Calculated properties

At the rev-vdW-DF2 level, the reaction Ru(C6H6)(tmm)* → Ru(tmm)* + C6H6* on Ru(0001) (tmm: trimethylenemethane) (remark: this method missed its lab check; the path may rise further; only an estimate, as no saddle converged) shows a transition-state energy relative to the adsorbed reactant of 1.20 eV and a transition-state energy relative to the gas-phase reactant of -0.53 eV.